Computed values

Q: What does HSE06+D3(BJ) give for ScVO2Cl2 (Pmm2) (remark: doubtful: it includes the strain energy of another functional's geometry)?
A: The ScOCl–VOCl mixing energy (Pmmn endmembers as reference) is 18.18 meV/atom.

Q: What does LDA give for ScV3O4Cl4 (Fmm2, no. 42) (remark: doubtful: it includes the strain energy of another functional's geometry)?
A: The ScOCl–VOCl mixing energy (Pmmn endmembers as reference) is 15.58 meV/atom.